Within HSE06, CsNbBr6 in F-43m is found to have a calculated energy gap of 2.30 eV.

Ba2ZnBi2 in Ibam was studied in HSE06, where its calculated energy gap equals 0.57 eV.

EuZrSiO5 in C2/c was studied in r²SCAN+rVV10, where its calculated energy gap equals 0.53 eV.

Cs2NaSbF6 in Fm-3m, cubic was studied in HSE06, where its calculated energy gap equals 5.48 eV.

Within HSE06, BaHfF6 in P21212 is found to have a calculated energy gap of 6.96 eV.

Within r²SCANh, Li4Cu2Se3 in I-4m2 is found to have a calculated energy gap of 2.30 eV.

NaBeAs in P4/nmm (start: r²SCAN) was studied in GW (G0W0@r²SCAN), where its calculated energy gap equals 2.49 eV.

AlBS3 in P61 was studied in DD-r²SCANH, where its calculated energy gap equals 3.87 eV.

ZnGe5As2 in P-4m2, tetragonal was studied in HSE06, where its calculated energy gap equals 0.19 eV.

Within r²SCANh, AgNbO3 in R3c, rhombohedral is found to have a calculated energy gap of 3.29 eV. As measured, AgNbO3 (phase not stated) has a band gap of 2.86 eV.

KLiWO4 in P6_3, hexagonal was studied in HSE06, where its calculated energy gap equals 6.23 eV.

Within r²SCAN, Yb3Pt4 in R-3, rhombohedral is found to have a calculated energy gap of 0.00 eV.

Cs2ScAlS4 in C2, monoclinic was studied in HSE06, where its calculated energy gap equals 4.05 eV.

Ag3AsSe4 in I-43m, cubic was studied in HSE06, where its calculated energy gap equals 0.62 eV.

Rb2AgF in R-3m, rhombohedral was studied in HSE06, where its calculated energy gap equals 0.65 eV.

Within HSE06, Lu4Pt3Sb4 in P-43m, cubic is found to have a calculated energy gap of 0.00 eV.

Within HSE06, Na2ThTeO6 in P42 is found to have a calculated energy gap of 4.73 eV.

Within r²SCAN, Fe7Co in Im-3m, cubic is found to have a calculated energy gap of 0.00 eV.

Within HSE06, GaTeCl in Pnnm is found to have a calculated energy gap of 3.05 eV.

Within DD-r²SCANH with spin-orbit coupling, MgIn2Se4 in R-3m, rhombohedral is found to have a calculated energy gap of 1.58 eV.

Within HSE06, cubic RbMgF3 is found to have a calculated energy gap of 9.46 eV.

Li2BeO2 in Fdd2, orthorhombic was studied in HSE06, where its calculated energy gap equals 8.31 eV.

Within HSE06, LiBaTaO4 in I-4, tetragonal is found to have a calculated energy gap of 6.32 eV.

Within r²SCAN+U, Ag3Co2F7 in C2, monoclinic is found to have a calculated energy gap of 1.33 eV.